Computed values

CaMg2N2 in P-3m1 was studied in DFT-PBEsol, where its bulk elastic modulus equals 107 GPa.
Experiment gives AuCu (fcc, Fm-3m) a Young's modulus of 102.97 GPa (polycrystal). L10 AuCu in P4/mmm, no. 123 was studied in DFT-PBEsol, where its electronic density of states near the Fermi level (within about 0.2 eV) equals 0.300 states/eV per atom, its GH equals 33.03 GPa, its polycrystalline Young's modulus (Hill) equals 93.11 GPa, its c11 equals 194.9 GPa, its c12 equals 155.4 GPa and its c13 equals 166.6 GPa.